[r2SCAN+U+rVV10] Co2PuBr8 (cobalt plutonium bromide) in C2/m: hole effective mass along the b axis = 0.89 mₑ, hole effective mass at 2° from the a* axis = 5.9 mₑ, m* of holes at 2° from the c-axis = 39 mₑ
[r2SCAN+U] K3Sr2WO6 in P-1: effective mass of holes at an angle of 9° to [1−11] = 19 mₑ, effective mass of holes at an angle of 17° to [011] = 26 mₑ
[r2SCAN+rVV10] CPONCl2 in P21/c: m* of holes at 10° from the c-axis = 1.7 mₑ, hole effective mass along the b axis = 2.1 mₑ, hole effective mass at 10° from the a* axis = 8.5 mₑ
[r2SCAN+rVV10] Na2MgPuTe4 (sodium magnesium plutonium telluride) in P2/m: hole effective mass at 7° from the a* axis = 1.1 mₑ, m* of holes at 7° from the c-axis = 2.3 mₑ, hole effective mass along the b axis = 4.7 mₑ
[r2SCAN+rVV10] K2NaInP2 in Ibam: hole effective mass along the a axis = 0.68 mₑ, hole effective mass along [001] = 1.6 mₑ
[r2SCAN] α-potassium bifluoride in I4/mcm: effective mass of holes in the a–b plane = 4.5 mₑ
[r2SCAN+U] GaCrV2O6 (gallium chromium vanadium oxide) in R3: effective mass of holes in the a–b plane = 6.5 mₑ, hole effective mass along [001] = 6.5 mₑ
[r2SCAN] NaBaAsO4 in P3m1: effective mass of holes in the a–b plane = 1.9 mₑ
[r2SCAN] Th(SO4)(TeO3) in P21/c: effective mass of holes at an angle of 13° to [101] = 3.2 mₑ, mh* along [10−1] = 5.2 mₑ, hole effective mass along the b axis = 8.8 mₑ
[r2SCAN+rVV10] CH3Cl3Sn in Pnma: hole effective mass along the a axis = 0.84 mₑ, hole effective mass along [001] = 12 mₑ, hole effective mass along the b axis = 16 mₑ
[r2SCAN+rVV10] RbTlIrCl6 (rubidium thallium iridium chloride) in P312: effective mass of holes in the a–b plane = 38 mₑ
[r2SCAN+rVV10] CdGe2Br6 in C2/m: hole effective mass at 6° from the a* axis = 1.2 mₑ, hole effective mass along the b axis = 1.6 mₑ, m* of holes at 6° from the c-axis = 1.9 mₑ